First-principles data

[HSE06] orthorhombic K2ZnO2 (Ibam, No. 72), Ag substituting for K (AgK), sublattice concentration 1/12: computed maximum bandgap in the neighbourhood of the Fermi energy = 3.010 eV, computed gap between the highest occupied and lowest unoccupied levels = 3.010 eV
[MS1] triclinic Mg2Pb2Se3Te (P1, No. 1), (010) face, film thickness 10.4 Å (remark: doubtful: the cell's symmetry or starting geometry may have kept it from a lower structure): electron affinity (EA) = 3.66 eV
[HSE06] Ag2CuSnSe4 (I-4), (100) surface, 11.7 Å film: electron affinity (EA) = 5.29 eV
[PBE0] orthorhombic In2Al2NP3 (Pmm2, No. 25): computed maximum bandgap in the neighbourhood of the Fermi energy = 1.463 eV, computed gap between the highest occupied and lowest unoccupied levels = 1.463 eV
[PET-MAD-S 1.6 (machine-learned potential)] tetragonal CaPdCuGa2 (I-4m2, No. 119) (remark: without LO-TO splitting): maximum zone-center phonon frequency (no LO-TO splitting) = 226 1/cm
[HSE06] Co2PtNi3 (Amm2): magnetic moment = 1.14 Bohr magnetons per atom
[r²SCAN] trigonal In6N4PAs (P3m1, No. 156), O substituting for N (ON) (site 3 of 4), sublattice concentration 1/12: length of lattice vector a = 3.775 angstrom, cell length c = 18.54 angstrom, average of the 4 shortest interatomic distances from the doping site = 2.310 angstrom, volume change per atom = 0.418 %
[r²SCAN] rhombohedral Ti3VTe6 (R-3, No. 148), neutral vanadium on the Ti site (6-fold site), simulation box of 30 atoms: average outward relaxation of the first-neighbor shell around the defect = -0.005 angstrom, maximum host-atom displacement Δr_max = 0.042 angstrom
[HSE06] tetragonal Ni8Au (I4/mmm, No. 139), Pd substituting for Ni (PdNi) (next to 2 Au and 10 Ni), 12.5% Pd-doped (remark: doubtful: the cell isn't fully relaxed): density of states N(E) averaged over approximately E_F ± 0.4 eV = 0.297 states/eV per atom, spin polarisation near the Fermi level = -28.86 %, net spin magnetic moment per cell = 6.764 Bohr magnetons, largest single-site spin moment (m_max) = 1.016 Bohr magnetons
[HSE03+SOC] hexagonal SrCaGe (P-62m, No. 189) (remark: doubtful: the gap is so narrow that the bands may be crossed or inverted): computed smallest direct gap = 0.109 eV
[HSE06] triclinic Ga6N2PAs3 (P1, No. 1), S substituting for N (SN) (site 2 of 2), sublattice concentration 1/4: substitution energy E_sub = -1.08 eV
[r²SCAN+rVV10] NaTl2CrCl6 (P-3m1), (10-10) surface, 6.0 Å film: ionisation energy = 6.52 eV
[PBEsol] AuCu5Sn3Bi3 (P3m1), neutral Au interstitial, 36-atom cell: density of states N(E) averaged over approximately E_F ± 0.4 eV = 0.373 states/eV per atom
[HSE06+SOC] CuIn3As2Te2 (P-4m2), Mn substituting for Cu, 1 in 4: net spin magnetic moment per cell = 5.984 Bohr magnetons, largest single-site spin moment (m_max) = 4.416 Bohr magnetons, maximum absolute m_orb over all atomic sites = 0.018 Bohr magnetons
[HSE06] orthorhombic ZrCoGa2 (Cmcm, No. 63), (010) face, film thickness 9.4 Å: computed bandgap = 0.00 eV
[r²SCAN] VS (P-6m2), (11-20) surface, 7.8 Å film (remark: doubtful): magnetic moment = 0.28 Bohr magnetons per atom
[r²SCAN] tetragonal CrMnAl (I4mm, No. 107), (100) face, film thickness 5.7 Å (remark: doubtful: the cell's symmetry or starting geometry may have kept it from a lower structure): magnetic moment = 0.18 Bohr magnetons per atom
[LDA] monoclinic SrMgAu2Ga2 (C2/m, No. 12): density of states N(E) averaged over approximately E_F ± 0.4 eV = 0.356 states/eV per atom
[r²SCAN] SrLaIr2Ge4 (Amm2), (010) surface, 4.4 Å film: vacuum work function = 2.89 eV
[SevenNet-l3i5 (machine-learned potential)] RbAgCl3 (C2/c) (remark: doubtful: it relaxed to a cell whose proportions differ from the given one's by over 8%): mean atomic volume = 34.5 Å³ per atom
[r²SCAN] monoclinic La4GaSb (C2/c, No. 15), (100) face, film thickness 4.1 Å: density of states N(E) averaged over approximately E_F ± 0.2 eV = 1.496 states/eV per atom
[LDA] monoclinic In2GaP2As (Cm, No. 8), Hg substituting for In (HgIn) (next to 1 As and 3 P), sublattice concentration 1/12 (remark: doubtful: it includes the strain energy of another functional's geometry): substitution energy E_sub = 1.18 eV
[HSE06] orthorhombic TaNb7P8 (Cmm2, No. 35), neutral Nb monovacancy (VNb) (site 1 of 4), simulation box of 32 atoms: density of states N(E) averaged over approximately E_F ± 0.4 eV = 0.306 states/eV per atom
[PBEsol] inverse trirutile Cr2TeO6, (001) face, film thickness 13.7 Å: E_surf = 0.71 J/m²